{"formula": "monoclinic hafnia", "case": "Ni dopant on a Hf site, charge -1, spin 1/2, about C1 symmetry, nucleus: O with 1 Ni at 1.86 Å and 2 Hf at 2.06 to 2.11 Å, 1.86 Å from the atom with the most spin", "xc": "DFT-HSE06", "remark": "the ground state is unsure", "oxygen-17 hyperfine interaction tensor eigenvalue closest to zero [MHz]": -8.93, "¹⁷O A-tensor eigenvalue of intermediate magnitude [MHz]": -9.83, "¹⁷O HFC principal value Aii (greatest in magnitude) [MHz]": 12.0, "A_iso^core(¹⁷O) [MHz]": -7.29}
{"formula": "c-indium(III) oxide", "case": "Na dopant on an In site, charge -1, spin 1/2, on the In site with 6 O at a mean 2.18 Å, about C1 symmetry, nucleus: O with 3 In at 2.16 to 2.40 Å and 1 Na at 2.48 Å, with the most spin", "xc": "DFT-HSE06", "remark": "this charge is never the stable one", "oxygen-17 hyperfine interaction tensor eigenvalue closest to zero [MHz]": 81.8, "¹⁷O A-tensor eigenvalue of intermediate magnitude [MHz]": 82.9, "¹⁷O HFC principal value Aii (greatest in magnitude) [MHz]": -285, "A_iso^core(¹⁷O) [MHz]": 106}
{"formula": "InGaZnO4 (IGZO)", "sg": "P2/m", "case": "Ag dopant on a Ga site, Ga and Zn ordered in rows, charge -1, spin 1/2, about Cs symmetry, nucleus: O with 1 Ag at 2.09 Å and 3 In at 2.16 to 2.19 Å, 2.09 Å from the atom with the most spin", "xc": "DFT-HSE06", "oxygen-17 hyperfine interaction tensor eigenvalue closest to zero [MHz]": -33.5, "¹⁷O A-tensor eigenvalue of intermediate magnitude [MHz]": -33.6, "¹⁷O HFC principal value Aii (greatest in magnitude) [MHz]": -93.3, "A_iso^core(¹⁷O) [MHz]": 16.6}
{"formula": "quartz (silica)", "sg": "P3_221", "case": "Al dopant on a Si site neighboring an interstitial F atom, charge +1, spin 1/2, about C1 symmetry, nucleus: O with 2 Si at 1.60 to 1.63 Å, 2.52 Å from the atom with the most spin", "xc": "DFT-HSE06", "remark": "a lower, rearranged state exists; HSE06, which gave the structure, may spread the hole too far", "oxygen-17 hyperfine interaction tensor eigenvalue closest to zero [MHz]": 4.71, "¹⁷O A-tensor eigenvalue of intermediate magnitude [MHz]": 4.87, "¹⁷O HFC principal value Aii (greatest in magnitude) [MHz]": -47.8, "A_iso^core(¹⁷O) [MHz]": 14.5}
{"formula": "HfSiO4", "sg": "I41/amd", "case": "vacancy of O next to interstitial H, charge 0, spin 1/2, about Cs symmetry, nucleus: O with 1 Si at 1.62 Å and 2 Hf at 2.10 to 2.24 Å, 4.41 Å from the atom with the most spin, mean of 2 alike", "xc": "DFT-HSE06", "remark": "this charge is never the stable one", "oxygen-17 hyperfine interaction tensor eigenvalue closest to zero [MHz]": -19.4, "¹⁷O A-tensor eigenvalue of intermediate magnitude [MHz]": -19.7, "¹⁷O HFC principal value Aii (greatest in magnitude) [MHz]": -27.0, "A_iso^core(¹⁷O) [MHz]": 1.46}
{"formula": "monoclinic ZrO2", "sg": "P21/c", "case": "interstitial N, charge -2, spin 1/2, about C1 symmetry, nucleus: O with 3 Zr at 2.04 to 2.15 Å, 2.51 Å from the atom with the most spin", "xc": "DFT-HSE06", "remark": "this charge is never the stable one", "oxygen-17 hyperfine interaction tensor eigenvalue closest to zero [MHz]": -5.08, "¹⁷O A-tensor eigenvalue of intermediate magnitude [MHz]": -5.31, "¹⁷O HFC principal value Aii (greatest in magnitude) [MHz]": -27.0, "A_iso^core(¹⁷O) [MHz]": 5.76}
{"formula": "wurtzite zinc oxide", "case": "F dopant on an O site neighboring a N dopant on an O site, charge +1, spin 1/2, about Cs symmetry, nucleus: O with 4 Zn at 1.92 to 1.99 Å, 3.24 Å from the atom with the most spin, mean of 2 alike", "xc": "DFT-HSE06", "oxygen-17 hyperfine interaction tensor eigenvalue closest to zero [MHz]": 0.88, "¹⁷O A-tensor eigenvalue of intermediate magnitude [MHz]": 1.09, "¹⁷O HFC principal value Aii (greatest in magnitude) [MHz]": -5.89, "A_iso^core(¹⁷O) [MHz]": 1.68}
{"formula": "alpha-aluminum oxide", "case": "C dopant on an O site neighboring a vacant O site, charge -1, spin 1/2, about C1 symmetry, nucleus: O with 4 Al at 1.86 to 1.97 Å, 1.86 Å from the atom with the most spin", "xc": "DFT-HSE06", "oxygen-17 hyperfine interaction tensor eigenvalue closest to zero [MHz]": -17.2, "¹⁷O A-tensor eigenvalue of intermediate magnitude [MHz]": -17.3, "¹⁷O HFC principal value Aii (greatest in magnitude) [MHz]": -28.0, "A_iso^core(¹⁷O) [MHz]": 2.44}